DFT-r2SCAN gives a neutral P-on-Cu antisite (4-fold site) in Zr2Cu2P3 in P-1 (28-atom cell) a mean outward shift of the defect site's first shell of neighbours of 0.053 Å and a largest shift of a host atom of 0.226 Å. v2-sregTM predicts that Si₇C₅Ge₂ in I4̄m2 has a density of states within about 0.4 eV of the Fermi level of 0.183 states/eV per atom. MACE-MPA-0 (machine-learned potential) predicts that Vac_Al⁰ (site 5 of 5) in Ti₄CuAl₅ in P3m1 (40-atom cell, from the pure elements) has a formation energy of 2.35 eV. DFT-HSE06 gives a neutral W vacancy (next to 3 Nb and 5 W) in NbW2 in P-3m1 (36-atom cell) a density of states within about 0.4 eV of the Fermi level of 0.489 states/eV per atom. DSH predicts that ordered Mg₀.₅Cd₀.₅Se₀.₂₅Te₀.₇₅ in C2 has a calculated widest gap near the Fermi level of 2.457 eV and a calculated gap between filled and empty levels of 2.457 eV. optB88-vdW gives a neutral Sc interstitial in Sc6As5Se in C2/m (36-atom cell, from the pure elements) (remark: doubtful: it includes the strain energy of another functional's geometry) a formation energy of 4.08 eV. DFT-r2SCAN predicts that a (110) slab of Ru₄FeAl₅ in P4/mmm (4.2 Å film) (remark: doubtful) has a work function of 4.75 eV. MS-PBEl gives BaPbHgO₂Br₂ in Cm (remark: doubtful: it includes the strain energy of another functional's geometry) a formation energy of -1.42 eV per atom. DFT-PBEsol predicts that the (110) surface of FeRhAl2 in P4/mmm (8.2 Å film) has a work function of 4.84 eV. DFT-PBEsol predicts that a (010) slab of Ni₂GaGe₂ in Pmmn (8.2 Å film) has a surface energy of 0.94 J/m². DFT-PBEsol gives a (100) slab of TaRhNiCu in I4̄m2 (7.6 Å film) a work function of 4.69 eV. DFT-r2SCAN gives TiTaW₄ in Cmmm a lattice constant a of 4.486 Å, a lattice constant b of 9.649 Å, a lattice constant c of 4.492 Å, a density of 16.46 g/cm³, a mean distance to the nearest neighbour of 2.727 Å and a shortest distance between two atoms of 2.690 Å. HSE12s gives the (100) surface of Hf2RuSi2 in P4/mbm (9.4 Å film) a density of states within about 0.2 eV of the Fermi level of 0.467 states/eV per atom. rev-vdW-DF2 gives Mo_Ta in TaNbCo₃Cu in Amm2 (1 in 6) a density of states within about 0.4 eV of the Fermi level of 1.312 states/eV per atom. PBEsol+D3(BJ) predicts that Vac_Mg⁰ in MgAg₂SiS₄ in I4̄2m (32-atom cell) has a net spin moment of the cell of 0.054 μB and a largest spin moment on one atom of 0.003 μB. PET-OMat-S (machine-learned potential) predicts that a (010) slab of Ni₂CuAl₄ in Amm2 (6.9 Å film) has a surface energy of 1.79 J/m².